Computed values

cubic CsKNaUCl6 (#216) | PBEsol | net magnetic moment μ: 0.30 μB per atom
tetragonal PdFeOTe (#129), (101) surface plane, film 3.5 angstroms in thickness | HISS (remark: doubtful: the cells may differ in a second way, such as a distortion that only some of them made, so their differences needn't come from the stated change) | net magnetic moment μ: 0.90 μB per atom
Pd3Ni7 (C2/m), (110) surface, 10.4 Å film | HSE03 | net magnetic moment μ: 0.74 μB per atom
double perovskite In2MnNiO6, (010) surface plane, film 10.6 angstroms in thickness | PBEsol+U | net magnetic moment μ: 0.50 μB per atom